First-principles data

Within r2SCAN+rVV10, the ligand transfer F* + GeCl4 → Cl* + GeFCl3, which hands Cl to a top Ga atom (originally bonded to 5 F) on fivefold site on the (01-12) surface of GaF3 (A = 2.01 nm² per surface cell) (remark: the ligand ends on another atom) is found to have a r(Cl-Ga) in the product, atoms meant to bond of 3.87 Å.